Calculated properties

Compound; Space group; Case; Method; Remark; Result
O vacancy near the amorphous SiO2/β-Ga2O3(010) interface; -; at a depth of 3.1 Å in amorphous SiO2 from interface 1, 2-fold coordinated by Si; hybrid DFT (HSE06); "one site in one model; a nearby site is lower; a lower state of another sort isn't counted; this method missed its lab check; includes rebonding"; ΔQ (+2/0) 14.1 amu^½ Å
F⁻-induced Ga–N bond scission in the GaN model cluster GaCl2(H2O)-NHGa(OH)2(H2O) in water; -; 3 added explicit waters, c(etchant) = 1 mol/L, via initial addition of the new group to the metal; ωB97M-V/SMD//B3LYP-D4; "this method missed its lab check; includes the metal's uptake of water; the metal may hold too few waters; forms with a further bridge, which can be much lower, were left out"; "G(reactant complex) − G(separated reactants) at 25 °C 3.5 kJ/mol; ΔG(separated reactants → TS1) for Ga-F formation with 2 H transfers at 25 °C 21.3 kJ/mol; G(intermediate) − G(separated reactants) at 25 °C (bond intact, new non-aqua ligand on the metal) -9.1 kJ/mol; ΔG_TS2 relative to the free reactants (Ga-N breaking, T = 25 °C) 45.5 kJ/mol; Gibbs free energy of the product complex relative to the separated reactants at 25 °C -33.1 kJ/mol"
zinc-blende GeSi; F-43m; K on Ge's site; r2SCAN with HSE06 band edges; not converged with the cell's size; "zero-phonon transition energy for hole capture by the q = -1 defect 0.74 eV; Franck-Condon shift dFC for capture of a hole by a center of charge -1 0.10 eV; average phonon energy ⟨ħω⟩ for hole trapping at a defect of charge -1 32 meV; lower bound to the Huang-Rhys S factor for hole capture at a centre in charge state -1 3.1; classical activation barrier to radiationless hole capture at a centre of charge -1 1.05 eV; FWHM at 300 K of the luminescence from hole capture by a centre of charge -1 0.18 eV"
reaction Ru(hfac)2(CO)2* + O* → Ru(hfac)2(CO)* + CO2* on Ru(0001) precovered with 5.0 O per nm²; -; 1.59 nm² cell, hfac: hexafluoroacetylacetonate; optB88-vdW//rev-vdW-DF2; "the same calculation in rev-vdW-DF2 missed its lab check on clean surfaces' barriers; the barrier may be too high, as the path starts above the reactants' lowest state; a lower path, on which other bonds change too, may exist"; barrier height from the separately adsorbed reactants 1.90 eV
vitreous La2O3; -; reaction La-O + HCl → La-Cl + H-O of one molecule with one La-O bond, single 2.33 Å bond picked for low TS energy, attacked La 5-fold coordinated by O, leaving O 3-fold coordinated by La with its other bonds at 104° and 141° to this one; PBE0-D3(BJ) on r2SCAN+rVV10 geometries; "the same calculation in r2SCAN+rVV10 missed its lab check on reaction energies; a learned potential made the glass; other bonds change too; the search is unsure in glasses with a metal; the molecule falls apart with no barrier; the attacked bond doesn't fully break"; energy of the product minus that of the free molecule plus the empty glass -3.01 eV
rhombohedral IGZO; R3m; Ag on the Ga site, ordered cell, neutral defect; hybrid DFT (HSE06); its small supercell probably lowers the symmetry; "on-site IFC of Ag (softest axis) 13.8 eV/Å²; middle eigenvalue of the on-site force-constant matrix of Ag 13.8 eV/Å²; on-site force constant of Ag along the stiffest direction 33.3 eV/Å²"
fully NH-covered TiN(111), with NH on the N sites that continue the bulk lattice; -; "O atom (bonded to H and C; accepting an H bond from N, donating an H bond to O) of intact adsorbed hexafluoroacetylacetone (enol), surface concentration Γ = 1.08 nm⁻²"; r2SCAN ΔSCF on r2SCAN+rVV10 geometries; "not checked against measurements; an idealized termination; a bond of the surface opens"; "core-level O 1s binding-energy shift (relative to O bonded to H and C in gaseous Hhfac, after adding the adsorbate-free surface's work function) -4.43 eV; initial-state part of the O 1s shift (relative to O bonded to H and C in gaseous Hhfac, after adding the adsorbate-free surface's work function) -2.85 eV; final-state (screening) part of the O 1s shift (relative to O bonded to H and C in gaseous Hhfac, after adding the adsorbate-free surface's work function) -1.58 eV"
H interstitial in amorphous Ga-Sn-Zn-O (Ga:Sn:Zn = 1:2:4); -; avg. over sites; HSE06 (relaxed in HSE06); "a learned potential made the glass; not checked against measurements; the RPA puts such levels lower in energy"; "Ec − ε(1+/1-) -0.32 eV; energy separation EC − ET for the +1/-1 transition, each charge state having made any downhill hop -0.32 eV; (+1/-1) transition level below the conduction band minimum (only hydride configurations counted for charge -1) -0.85 eV"
GeO2/Ge(001); -; "Ge atom (bonded to 3 Ge at 2.53 to 2.62 Å; 0.0 Å from the defect's centre; 1.1 Å into the Ge from the interface) at a Ge dangling bond (backed by three Ge) (charge -1; 1.1 Å into the Ge from the interface) in a stack"; PBEsol ΔSCF on HSE06 geometries; "atoms' shifts narrowly missed their lab check; one small model of the interface"; "ΔEB(Ge 2p) referenced to the mean EB inside the Ge without the defect -0.77 eV; Ge 2p binding energy shift due to initial-state effects, relative to the line averaged over the germanium interior before the defect is introduced -0.76 eV; final-state contribution to the Ge 2p core-level shift relative to the mean line inside defect-free Ge -0.01 eV"
hexagonal niobium(III) nitride; P-6m2; Rh diffusion by exchange with a vacancy, at a Nb lattice site with a paired Nb vacancy, rich limits bounded by the pure elements or by spontaneously forming vacancies, no competing compounds included; DFT (r2SCAN); "this method missed its lab check; diffusion in real samples may be far faster"; "Ea for diffusion, equilibrium cv, Nb-rich 5.55 eV; Ea for diffusion, equilibrium cv, N-rich 2.89 eV"
Al3Hf; I4/mmm; free-standing 1.88 nm thick (101) film, D022 structure, 21 atomic layers, both faces Al-terminated and cut 0.90 Å above the next Al layer, 300 K, current along [010]; DFT (r2SCAN); "not checked against measurements; partly reconstructed from the ideal cut"; "G_ball/W (ΔEF = -0.2 eV) 11.0 G₀/nm; G_ball/W (ΔEF = -0.1 eV) 10.6 G₀/nm; G_ball/W (ΔEF = +0.1 eV) 9.03 G₀/nm; G_ball/W (ΔEF = +0.2 eV) 8.68 G₀/nm"
polar orthorhombic (Pca21) HfO2 with La on 6.25% of the cation sites and compensating vacancies on 1.56% of the O sites; -; clamped to the polar phase's (111) plane at -3% biaxial strain, in its own lowest orientation, one quasi-random Hf30La2O63 cell; HSE06 on r2SCAN+rVV10 geometries; not checked against measurements; computed bandgap energy (counting any defect levels) 5.26 eV
(011)-twinned MnP-type NiSi with Si replaced by Mn at the twin boundary; -; solute concentration per unit boundary area: 3.01 nm⁻²; LDA + Landauer transport; "the same calculation in r2SCAN missed its lab check on pure metals' clean boundaries; the solute hardly binds there; the solute's site lies off the boundary plane; the solute changed the boundary's structure; what a magnetic solute adds depends strongly on the functional; may not be converged"; "RA_doped − RA_clean 0.47 fΩ m²; RA product 2.23 fΩ m²; mean electron reflectivity 56.1 %; Landauer–Büttiker conductance per unit area 0.2511 ×10¹⁵ S/m²"
polar o-phase (Pca21) HfO2 (111) film with 6 layers of metal ions and vacuum on both sides; -; polar c axis, 1 OH⁻ and 1 H⁺ on the positive and negative faces respectively, doping 2 La_Hf and 1 O vacancy per 45 Å², dopants in the slab center; r2SCAN on r2SCAN+rVV10 geometries; not checked against measurements; dopant solution energy (source: hexagonal La2O3, sink: monoclinic HfO2) 0.462 eV per La
cubic nickel disilicide; Fm-3m; Ga diffusion by exchange with a vacancy, on the Si sublattice, in a pair with one Si vacancy; PBEsol on r2SCAN geometries; "the same calculation in r2SCAN missed its lab check; an upper bound"; activation energy of diffusion at a fixed vacancy concentration 1.32 eV
the aqueous cleavage of the Al-O bond of AlCl2(H2O)-OAl(OH)2(H2O) (a cluster model of Al2O3) by F⁻; -; 3 further explicit waters, etchant at 1 mol/L, a path on which the metal first binds the new group; ωB97M-V/SMD//B3LYP-D4; "this method missed its lab check; the change with temperature is unreliable; the metal has fewer neighbors than in many solids, so may react far more easily than its film; the metal may hold too few waters; ωB97M-V's barriers on metals are below measured ones; forms with a further bridge, which can be much lower, were left out"; "activation free energy at 80 °C (largest rise from the reactants or any earlier minimum) 49.4 kJ/mol; log10 of the pseudo-first-order Eyring rate constant per bond in s⁻¹ at 80 °C and 1 mol/L etchant 5.6"
elementary step *TiBr4 → *TiBr3 + *Br on Si-terminated C54-TiSi2(111) in the presence of 3.7 preadsorbed N(CH3)2 per nm²; -; cell cross-section 1.36 nm^2; harmonic transition-state theory on rev-vdW-DF2; "this method missed its lab check on clean surfaces' barriers; an adsorbed state may be short-lived; the surface itself rearranges; the layer rearranges into a higher form than its reference, and a lower one may exist; the barrier may be far too high, as the top wasn't joined to the reactant; no saddle, as the path falls straight to the products; may be too fast, as any rise to the separated fragments isn't counted"; "log10 of the forward rate constant in s⁻¹ at 200 °C -1.6; log10 of the forward rate constant in s⁻¹ at 300 °C 0.7; log10 of the forward rate constant in s⁻¹ at 400 °C 2.3"
bare Ag(111); -; band of the symmetric C-H stretch of CH3 bonded to Si (3 modes per cell) at the reacting site after the step SiMe3(NMe2) → SiMe3* + NMe2*, 1.2 nm² cell; r2SCAN+rVV10; "not checked against measurements; the product may have lower forms"; infrared intensity I⊥ (per cell, field perpendicular to the surface plane) 37 km/mol
monoclinic gallium sesquioxide; -; N on the O site, threefold-coordinated O site (two tetrahedral Ga neighbors), -1 charge state; PBEsol (partly with r2SCAN force constants) + T-matrix; "not checked against measurements; the defect's scattering is probably a little low; a charged defect's resonance can depend on the cell's size"; lowest resonant phonon-scattering frequency, sharp or broad, from the scattering phase shifts 4.4 THz
orthorhombic titanium monosilicide; Pnma; Cu diffusion by exchange with a vacancy, on the Si site, paired with a V_Si, axes b < c < a; DFT (r2SCAN); not checked against measurements; solute–vacancy binding enthalpy at 0 K (positive when the pair is bound) -0.03 eV
H at an interstitial site in amorphous In-Ti oxide (In:Ti = 5:1 at. ratio); -; N = 155 atoms, sample 2; HISS + transition-state theory with r2SCAN prefactors; "a learned potential made the glass; the activation energy is too high, to judge by measurements on In-Ga-Zn oxides"; "log10 diffusion coefficient (cm²/s) of the defect with charge +1 at T = 100 °C -22.3; log10 diffusion coefficient (cm²/s) of the defect with charge +1 at T = 200 °C -17.6; log10 diffusion coefficient (cm²/s) of the defect with charge +1 at T = 300 °C -14.5; log10 diffusion coefficient (cm²/s) of the defect with charge +1 at T = 400 °C -12.3"
a-GaZnO (Ga:Zn = 1:2); -; "Zn atom (bonded to 4 O; 2.76 Å from the defect) at interstitial H (charge -1; as a hydroxyl; nearest metals Ga at 2.3 Å, Zn at 2.4 Å, Ga at 2.6 Å, Ga at 2.7 Å and Zn at 2.8 Å)"; HSE06 on r2SCAN geometries; "such values missed their lab check; a learned potential made the glass; it may ionize in a larger cell; metals trap two of the electrons, and in HSE06 such forms are almost never as stable as charge +1"; C_Q(⁶⁷Zn) -7.2 MHz
a-InZnO (In:Zn = 1:3); -; "O atom (bonded to 1 In and 3 Zn; 2.18 Å from the defect) at an O vacancy holding two H (charge 0; as two H on metals; the missing O was bonded to 1 In and 3 Zn; nearest metals In at 2.0 Å, Zn at 2.1 Å, Zn at 2.1 Å, Zn at 2.3 Å and In at 3.3 Å)"; DFT (r2SCAN); "such values missed their lab check; a learned potential made the glass"; "¹⁷O quadrupolar coupling constant C_Q -1.56 MHz; ηQ 0.60"
near-interface O vacancy in Al2SiO5/GaN(0001); -; 5.0 Å deep in amorphous Al2SiO5, from the Ga-face GaN(0001) interface (no. 1), at a site with bonds to 2 Al and 1 Si; TASK; "one site in one model; a metastable level in HSE06; not converged with the cell's size; a lower structure may be missing; the same calculation in HSE06 missed its lab check"; (+2/+1) charge transition level above the VBM of GaN 3.01 eV
Ge(001)-(2×1) with all other surface sites capped by H; -; reaction GeCl4(g) → GeCl3* + Cl* (dissociative adsorption) at the two atoms of one dimer (bare Ge and bare Ge), periodic surface cell, 2.56 nm²; r2SCAN+rVV10; not checked against measurements; "binding energy before reaction (negative if bound) -0.45 eV; reaction energy from separated reactants to product -2.53 eV"
HfZrO4; Pc; F on O's site next to Y on Hf's site, polar orthorhombic phase, Hf and Zr in alternate (001) planes, charge -1, spin 1/2, on the O site with 1 Hf and 2 Zr at a mean 2.11 Å, about C1 symmetry, nucleus: Zr with 7 O at 2.07 to 2.21 Å, 3.31 Å from the atom with the most spin; DD-PBE0 on HSE06 geometries; this charge is never the stable one; N↑ − N↓ in the atom's Voronoi cell 0.103 electrons
the reaction HCOOH* → HCO* + OH* on Mo(110) precovered with 2.7 N(CH3)2 per nm²; -; 1.12 nm² cell; optB88-vdW//rev-vdW-DF2; not checked against measurements; reaction energy E_rxn, non-interacting separate adsorbates -1.60 eV
monoclinic zirconium(IV) oxide; P21/c; Si on the Zr site neighboring Ca on the Zr site, charge -2, C1 symmetry, local vibrational mode: the 2nd highest of 3; DFT (r2SCAN); its lab check passed, but had no case like this; "vibrational frequency in the harmonic approximation 871 cm^-1; harmonic frequency with the defect's ²⁸Si replaced by ³⁰Si 864 cm^-1; harmonic vibrational frequency with ¹⁸O substituted for ¹⁶O at an O site 1.66 Å from the defect Si atom 853 cm^-1"
InP (F-43m) with Hg on 6.25% of the In sites (1.2×10²¹ cm⁻³); -; periodic array of neutral dopants, at the undoped r2SCAN+rVV10 lattice, no spin-orbit coupling; DFT (r2SCAN); not checked against measurements; "Fermi level depth below the valence band maximum (undoped host, rigid-band approximation, same hole concentration) 0.273 eV; rigid-band DOS at EF of the host at the same p-type carrier concentration 7.1e+21 per eV per cm³"
zinc-blende gallium monoarsenide; -; Ga vacancy neighboring Be on the Ga site, M_tot = 2 μ_B at q = -2, M_tot = 1 μ_B at q = -3; DD-r2SCAN; "the pair isn't bound at some charges; from an extrapolated curve; such barriers missed their lab check, and real ones can be far lower"; "classical electron capture barrier at charge -2 from the configuration coordinate diagram 0.19 eV; Marcus activation energy for electron capture by the defect in charge state -2 0.36 eV; hole capture barrier Eb (classical, CCD, initial charge state q = -3) 0.87 eV; hole capture barrier from Marcus theory (initial charge state -3) 0.43 eV"
zinc-blende indium monophosphide; F-43m; Sr on the In site, q = -1, defect density 1×10²⁰ cm⁻³, without phonon-carrier scattering; HSE06 (partly with r2SCAN force constants) + T-matrix and Boltzmann transport; "the same calculation in r2SCAN missed its lab check on dopants that give free carriers; the defect's scattering is probably a little low"; "avg. phonon-defect scattering rate (ΔIFC only, f = 0.5 THz) 0.23 ns⁻¹; avg. phonon-defect scattering rate (ΔIFC only, f = 1 THz) 15 ns⁻¹; avg. phonon-defect scattering rate (ΔIFC only, f = 1.5 THz) 72 ns⁻¹; avg. phonon-defect scattering rate (ΔIFC only, f = 2 THz) 67 ns⁻¹; avg. phonon-defect scattering rate (ΔIFC only, f = 3 THz) 41 ns⁻¹"
B3 aluminium antimonide; -; Ba on the Al site; G0W0@r2SCAN + r2SCAN+rVV10 relaxation energies; "spin-orbit coupling matters here, and is left out; not converged with the cell's size; not checked against measurements"; ε(0/1-) − Ev 0.83 eV